Computed values

Calculations on Pd₂RhY₅ (Pbam, no. 55) with r²SCAN yield an Y 4d partial density of states at the Fermi level per eV per Y atom of 0.88, a Rh 4d partial density of states at the Fermi level per eV per Rh atom of 0.099 and a Pd 4d partial density of states at the Fermi level per eV per Pd atom of 0.11. Calculations on NiGe2 (Fm-3m) with r²SCAN yield a Ni 3d partial density of states at the Fermi level per eV per Ni atom of 0.39, a Ge 4s partial density of states at the Fermi level per eV per Ge atom of 0.094 and a Ge 4p partial density of states at the Fermi level per eV per Ge atom of 0.19. With r²SCAN, we obtain for C₄O₂Ti₉ (P-3c1, no. 165) a Ti 3d partial density of states at the Fermi level per eV per Ti atom of 1.00, a C 2p partial density of states at the Fermi level per eV per C atom of 0.11 and an O 2p partial density of states at the Fermi level per eV per O atom of 0.073. Calculations on Fe₄Si₄Y₃ (I-43m, no. 217) with r²SCAN yield an Y 4d partial density of states at the Fermi level per eV per Y atom of 0.42, a Fe 3d partial density of states at the Fermi level per eV per Fe atom of 1.22 and a Si 3p partial density of states at the Fermi level per eV per Si atom of 0.21. With r²SCAN, we obtain for RuTa₃W₂ (P4/mmm, no. 123) a Ta 5d partial density of states at the Fermi level per eV per Ta atom of 0.27, a W 5d partial density of states at the Fermi level per eV per W atom of 0.56 and a Ru 4d partial density of states at the Fermi level per eV per Ru atom of 0.41. Calculations on Y4Rh3Zn (Pmmm) with r²SCAN yield an Y 4d partial density of states at the Fermi level per eV per Y atom of 0.48, a Rh 4d partial density of states at the Fermi level per eV per Rh atom of 0.28 and a Zn 3d partial density of states at the Fermi level per eV per Zn atom of 0.014. With r²SCAN, we obtain for La2MnIr4Ga3 (P-4m2) a La 5d partial density of states at the Fermi level per eV per La atom of 0.42, a La 4f partial density of states at the Fermi level per eV per La atom of 0.046, a Mn 3d partial density of states at the Fermi level per eV per Mn atom of 0.20, an Ir 5d partial density of states at the Fermi level per eV per Ir atom of 0.27, a Ga 4s partial density of states at the Fermi level per eV per Ga atom of 0.051 and a Ga 4p partial density of states at the Fermi level per eV per Ga atom of 0.28. With r²SCAN, we obtain for LaIrAuSn2 (P4/nmm) a La 5d partial density of states at the Fermi level per eV per La atom of 0.70, a La 4f partial density of states at the Fermi level per eV per La atom of 0.11, an Ir 5d partial density of states at the Fermi level per eV per Ir atom of 0.49, an Au 5d partial density of states at the Fermi level per eV per Au atom of 0.094, a Sn 5s partial density of states at the Fermi level per eV per Sn atom of 0.035 and a Sn 5p partial density of states at the Fermi level per eV per Sn atom of 0.39.